DFT results

Formula, Space group, Case, Theory, Remark, Highest-frequency Γ mode without LO–TO splitting [cm^-1]
hcp Ru, P63/mmc, +2% uniaxial strain along [1-100], EAM (force field), without LO-TO splitting, 338
Pb2SnZnSe4, Pm, -, r²SCAN, without LO-TO splitting, 208